Calculated properties

At the PET-OMat-S (machine-learned potential) level, Sn2In2O7 (Fd-3m) shows a volume of 12.7 Å³/atom.